First-principles data

GGA-PBEsol predicts that zinc-blende GaAs [F-43m] (+1.5% biaxial strain in the (111) plane) has a unit-cell edge length a of 5.733 Å, a crystallographic density Dx of 5.101 g/cm³, an average nearest-neighbor distance ⟨dNN⟩ of 2.466 Å, a distance from gallium to the closest atom in its first coordination shell of 2.466 Å, a maximum first-shell bond length around gallium of 2.488 Å and an out-of-plane strain normal to (111) of -0.741 %. In experiments on unstrained GaAs (cubic, F-43m), a = 5.653 Å. In experiments on unstrained GaAs (zincblende, F-43m), the density is 5.3 g/cm³ (300 K).